DFT results

Within r2SCANh, Gd₂O₃ (gadolinium sesquioxide) (#167) is found to have a largest spin moment on one atom of 6.934 μB. Within HSE06, ordered MnS₀.₇₅Se₀.₂₅ (#8) (remark: not the ground state) is found to have a largest spin moment on one atom of 4.572 μB.